DFT results

Q: What does HSE06 on r2SCAN geometries give for a Ga atom (bonded to 4 O; 3.91 Å from the defect) at an O vacancy holding two H (charge +2; as one H on metal and a hydroxyl; the missing O was bonded to 2 Ga and 2 Zn; nearest metals Ga at 1.8 Å, Ga at 1.9 Å, Zn at 2.6 Å, Zn at 3.4 Å and Zn at 3.6 Å) in low-density amorphous structure of InGaZnO4 at 5.24 grams per cubic centimetre (remark: such values missed their lab check; a learned potential made the glass; includes a lasting rearrangement of the glass)?
A: The ⁷¹Ga quadrupolar coupling constant C_Q is 17.9 MHz.

Task: estimate the HSE06 on r2SCAN geometries result for a Ga atom (bonded to 5 O; to 4 O without the defect; 3.85 Å from the defect) at interstitial H (charge -1; as a hydroxyl; nearest metals Ga at 2.2 Å, Ga at 2.7 Å, Ga at 3.0 Å, Ga at 3.2 Å and Ga at 3.3 Å) in amorphous form of Ga2O3 (remark: such values missed their lab check; a learned potential made the glass; metals trap two of the electrons, and in HSE06 such forms are almost never as stable as charge +1; includes a lasting rearrangement of the glass).
Answer: ⁷¹Ga quadrupolar coupling constant C_Q 27.1 MHz